Computed values

1. Sc segregated to the coincidence interface between Mo(110) and TiN(001), one solute per 0.84 nm² of interface, lattice-matched at 12:10 surface cells with a 26.2° twist, mismatch strain of -1.9% and -4.1% taken up by TiN: DFT (r2SCAN) (remark: not checked against measurements; an idealized interface, with no sites tried inside the TiN; the fracture surfaces are metastable) free-surface segregation energy of a solute from a substitutional site in bulk Mo to the Mo fracture surface (negative if bound) -1.49 eV